Simulation summary

[r2SCAN+rVV10] ScPoBr in Pmmn: electron band mass = 1.00 m0
[r2SCAN] yttrium manganese copper silicide (YMnCuSi2) in I-4m2: site-resolved magnetic moment (Y) = 0.05 μB, site-resolved magnetic moment (Mn) = 3.28 μB, site-resolved magnetic moment (Cu) = 0.04 μB, site-resolved magnetic moment (Si) = -0.05 μB
[HSE06] Ba2SnTe2S2 in P2_1/m: computed direct band gap = 1.74 eV, computed electronic band gap Eg with SOC included = 1.30 eV, computed SOC-corrected minimum direct gap = 1.63 eV
[r2SCAN] lanthanum gold antimonide (La2Au3Sb) in Pmm2: average Bader charge of La = 1.68 e, average Bader charge of Au = -0.92 e, average Bader charge of Sb = -0.60 e
[r2SCAN+U] sodium cobalt indium fluoride (NaCoInF6) in P-31c: principal EFG component Vzz at the F site = -7.10 ×10²¹ V/m², F quadrupolar asymmetry parameter ηQ = 0.74
[r2SCAN+rVV10] rubidium lithium scandium bromide (RbLi2ScBr6) in R-3: computed direct band gap = 3.74 eV
[r2SCAN] Mo-Cr compound Mo3Cr in Fm-3m: bare conduction-electron plasma energy Ep = 5.52 eV, lowest bulk plasmon energy = 11.05 eV, fraction of incident sunlight absorbed by an opaque specimen = 35 %, luminous transmittance T_lum for a 10 nm thin film = 12 %, mean imaginary part of the interband dielectric function from 800 to 2500 nm = 57
[r2SCAN+U] MnSbO2(PO4) in Pbcn: net magnetic moment μ = 0.00 Bohr magnetons per atom
[r2SCAN] V4SnSiC2 in P-6m2: volume-normalized absorption cross section of a small nanosphere in water (400–700 nm) = 14 μm²/μm³, volume-normalized absorption cross section of a small nanosphere in water (700–1350 nm) = 5.3 μm²/μm³
[r2SCAN shifted to the HSE06 gap] CsLiN2H4S2O6 in P-1: refractive index extrapolated to infinite wavelength = 1.55, high-frequency dielectric constant ε∞ = 2.42, refractive index at 589 nm = 1.57, optical anisotropy Δn in the long-wavelength limit = 0.020, birefringence at a wavelength of 589 nm = 0.020, constringence = 78
[r2SCAN+rVV10] Mg(BF4)2 in C2/c: cell volume per atom = 11.7 Å³/atom
[r2SCAN] Mn-Fe-Pd compound MnFePd14 in P4/mmm: saturation magnetisation μ_0M_s = 0.61 T, electron spin polarisation at εF = -58 %
[r2SCAN] IrInSn2 in Cmcm: unscreened plasma frequency = 3.23 eV, rms electron group velocity at EF = 5.16 ×10⁵ m/s, figure of merit ρ0λ = 29.1 ×10⁻¹⁶ Ω m², smallest principal plasma frequency = 2.47 eV, largest principal value of ωp = 3.88 eV, ρλ product along the best axis = 23.7 ×10⁻¹⁶ Ω m²
[r2SCAN] Ba2MgSi2O7 in P-421m: elastic stiffness C11 = 147 GPa, elastic stiffness C12 = 65.6 GPa, elastic stiffness C13 = 63.0 GPa, elastic stiffness C33 = 137 GPa, elastic stiffness C44 = 44.6 GPa, elastic stiffness C66 = 50.8 GPa
[r2SCAN+U] calcium manganese iridium oxide (Ca3Mn2Ir2O12) in P1: saturation magnetisation μ_0M_s = 0.11 T, electron spin polarisation at εF = 100 %
[r2SCAN] CrRhPt in I4mm: ρλ along the worst axis = 18.4 ×10⁻¹⁶ Ω m²
[r2SCAN shifted to the HSE06 gap] CdSeO4·H2O in P21/c: refractive index extrapolated to infinite wavelength = 1.72, high-frequency dielectric constant ε∞ = 2.97, refractive index at 589 nm = 1.74, optical anisotropy Δn in the long-wavelength limit = 0.068, birefringence at a wavelength of 589 nm = 0.069, constringence = 48
[r2SCAN] La-Ni compound La3Ni2 in R-3c: principal EFG component Vzz at the La site = -9.26 ×10²¹ V/m², La quadrupolar asymmetry parameter ηQ = 0.80, magnitude of CQ(La) = 46.1 MHz, max. NQR freq. (La) = 9.21 MHz, principal EFG component Vzz at the Ni site = -4.54 ×10²¹ V/m², Ni quadrupolar asymmetry parameter ηQ = 0.00
[r2SCAN] Sc-Cu compound Sc5Cu3 in P4/mmm: Weiss constant θ = 24 K
[r2SCAN+rVV10] C24H20FeN10O2 in P-1: hole mass 10° off [111] = 36 m0
[r2SCAN] europium gallium fluoride (EuGaF6) in Fm-3m: distance to the convex hull = 58 meV per atom, cohesive energy Ec = 4.68 eV atom⁻¹, volumetric mass density = 4.00 g/cm^3
[r2SCAN] La-Ni-Al compound La2NiAl in R3m (remark: metallic, and in good metals electrons carry most of the heat): Pugh's ductility index (B/G) = 1.37, longitudinal sound velocity vL = 3.12 km s⁻¹, transverse wave speed cT = 1.90 km s⁻¹, average sound velocity = 2.10 km s⁻¹, θD = 215 K, minimum lattice thermal conductivity = 0.46 W/m-K
[r2SCAN] lutetium copper silicide (LuCu2Si2) in I4/mmm: ⟨V_Bader⟩(Lu) = 14.3 Å3, ⟨V_Bader⟩(Cu) = 13.6 Å3, ⟨V_Bader⟩(Si) = 16.9 Å3
[r2SCAN+rVV10] LiTlHgF4 in P21/m: distance to the convex hull = 62 meV per atom, cohesive energy Ec = 3.31 eV atom⁻¹, volumetric mass density = 7.63 g/cm^3, energy of formation including the spin-orbit interaction = -2.090 eV atom⁻¹